ordered AlSb0.5As0.5 in P6_3mc, interstitial H atom (H(i)) / r2SCAN+rVV10, against HSE06's band edges / donor ionization energy 0.87 eV / acceptor level above the VBM 0.23 eV / deepest defect level measured from the nearest band edge 0.23 eV / E_f(H_i⁺, EF = E_VBM) 1.61 eV
K4BaY6S12 in C2/m, P on S's site / r2SCAN+rVV10, against HSE06's band edges / donor ionization energy 2.41 eV / EA − EV of the dopant 1.23 eV / deepest defect level measured from the nearest band edge 1.23 eV
CuMg2AlTe4 in I-4, Ni substituting for Cu (NiCu) / r2SCAN+rVV10, against HSE06's band edges / donor ionization energy 1.89 eV / acceptor level above the VBM 1.94 eV / deepest defect level measured from the nearest band edge 0.68 eV / peak position of the acceptor luminescence band 1.73 eV / classical barrier for nonradiative carrier capture 4.74 eV
LiZn2AlS4 in Pc, P substituting for S (PS) / r2SCAN+rVV10, against HSE06's band edges / donor ionization energy 3.73 eV / acceptor level above the VBM 1.72 eV / deepest defect level measured from the nearest band edge 1.72 eV / peak position of the acceptor luminescence band 1.87 eV / classical barrier for nonradiative carrier capture 1.46 eV
Ge2P2Se6 in R-3, interstitial H atom (H(i)) / r2SCAN+rVV10, against HSE06's band edges / donor ionization energy 1.24 eV / acceptor level above the VBM 0.32 eV / deepest defect level measured from the nearest band edge 0.32 eV / ΔE_form(H_i, q = +1, EF = E_VBM) for a H2 gas reservoir 1.01 eV
BaLaAlTiO6 in P4/nmm, interstitial Na / r2SCAN, against HSE06's band edges / donor ionization energy 0.68 eV / deepest defect level measured from the nearest band edge 0.68 eV
beryllium silicon nitride (BeSiN2) in P-4m2, interstitial F atom (F(i)) / r2SCAN, against HSE06's band edges / donor ionization energy 2.87 eV / acceptor level above the VBM 1.92 eV / deepest defect level measured from the nearest band edge 1.92 eV
chalcopyrite CuBSe2, Ni substituting for Cu (NiCu) / r2SCAN, against HSE06's band edges / donor ionization energy 2.05 eV / EA − EV of the dopant 1.61 eV / deepest defect level measured from the nearest band edge 0.78 eV
MgBe3Te4 in I-42m, interstitial H atom (H(i)) / r2SCAN+rVV10, against HSE06's band edges / donor ionization energy 1.86 eV / acceptor level above the VBM 0.88 eV / deepest defect level measured from the nearest band edge 0.88 eV / E_f(H_i⁺, EF = E_VBM) 1.20 eV
Sc2WO6 in P2/c, interstitial F atom (F(i)) / r2SCAN, against HSE06's band edges / donor ionization energy 2.50 eV / acceptor level above the VBM 2.15 eV / deepest defect level measured from the nearest band edge 2.15 eV
InAl2N3 in Cmc2_1, C substituting for N (CN) / r2SCAN+rVV10, against HSE06's band edges / donor ionization energy 2.69 eV / acceptor level above the VBM 1.65 eV / deepest defect level measured from the nearest band edge 1.65 eV / peak position of the acceptor luminescence band 1.34 eV / classical barrier for nonradiative carrier capture 0.81 eV
BaTm2O4 in Pnma, interstitial H atom (H(i)) / r2SCAN, against HSE06's band edges (remark: 4f levels left out) / donor ionization energy 1.07 eV / deepest defect level measured from the nearest band edge 1.07 eV / acceptor level above the VBM 3.74 eV / ΔE_form(H_i, q = +1, EF = E_VBM) for a H2 gas reservoir -1.70 eV
MgAlBO4 in P1, N substituting for O (NO) / r2SCAN, against HSE06's band edges / donor ionization energy 6.46 eV / acceptor level above the VBM 2.68 eV / energy depth of the deepest N-related level 2.68 eV
phenakite-type lithium orthomolybdate, interstitial H atom (H(i)) / r2SCAN, against HSE06's band edges / donor ionization energy 1.75 eV / acceptor level above the VBM 5.23 eV / deepest defect level measured from the nearest band edge 1.75 eV / ΔE_form(H_i, q = +1, EF = E_VBM) for a H2 gas reservoir -2.28 eV
MgGa2SiN4 in Pmn2_1, C substituting for N (CN) / r2SCAN+rVV10, against HSE06's band edges / donor ionization energy 3.83 eV / acceptor level above the VBM 1.98 eV / deepest defect level measured from the nearest band edge 1.98 eV / peak position of the acceptor luminescence band 1.89 eV / classical barrier for nonradiative carrier capture 1.41 eV
Be3AlAsTe3 in P3m1, interstitial H atom (H(i)) / r2SCAN+rVV10, against HSE06's band edges / donor ionization energy 1.73 eV / acceptor level above the VBM 0.75 eV / deepest defect level measured from the nearest band edge 0.75 eV / E_f(H_i⁺, EF = E_VBM) 1.13 eV